DFT results

Calculations on one In atom on free-standing monolayer GaSe with one Se vacancy in the upper face (where it lands from above, in a periodic sheet of 63 atoms) with r2SCAN+rVV10 yield an ε_HOMO relative to E_vac on the atom's side of -4.90 eV and an ε_LUMO relative to E_vac on the atom's side of -4.21 eV. Calculations on O_C in 4H-SiC [P6_3mc, no. 186] (4H, hexagonal carbon site, +1 charge state with 1 unpaired electron, electron-phonon scattering neglected, isotropic average) with HSE06 (partly with r2SCAN force constants) + T-matrix and Boltzmann transport (remark: the same calculation in r2SCAN missed its lab check on dopants that give free carriers; the defect's scattering is probably a little low; leaves out scattering by the defect's spin or reorientation; from a small supercell, whose images affect the defect strongly) yield a phonon thermal conductivity at 300 K and a defect density of 1 × 10¹⁷ cm⁻³ of 470 W/m-K, a lattice component of the thermal conductivity at 300 K with 1 × 10¹⁸ defects per cm³ of 460 W/m-K, a phonon contribution to the thermal conductivity at 300 K with 1 × 10¹⁹ defects per cm³ of 388 W/m-K and a phonon thermal conductivity at 300 K and a defect density of 1 × 10²⁰ cm⁻³ of 218 W/m-K.